DFT results

We ran rev-vdW-DF2 on a bilayer of α-In2Se3 (fourfold side up) on α-In2Se3 (fourfold side down) sliding from AbBcA BaCcB to AbBcA CbAaC stacking (at +4% biaxial strain, sites lettered from the bottom, anions in capitals) (remark: not checked against measurements; rough, as the gap is nearly or fully closed; sensitive to the choice of valence shells; a change to the β form may be easier than sliding) and found that its sliding barrier is 31.06 meV per unit cell and its sliding barrier per area is 2.015 meV/Å².